formula, space group, theory, V/N [Å³/atom]
SrSn2BrF5, P4mm, r²SCAN+rVV10, 16.9